Simulation summary

Crystal  Symmetry  Case  Method  Result
MgCd$_2$HgTe$_4$  Amm2  $\mathrm{In_{Cd}}$, 1 of 8 replaced  DFT (PBEsol)  theoretical widest gap near the Fermi level 0.281 eV; theoretical gap between filled and empty levels 0.000 eV
TiSn3S3Se5  Pm  -  rVV10  volume 25.0 Å³/atom